Task: estimate the PBE result for a Sb-for-Sn substitution in AuCuSnBi [P3m1] (site fraction 1/9).
Answer: density of states within about 0.4 eV of the Fermi level 0.392 states/eV per atom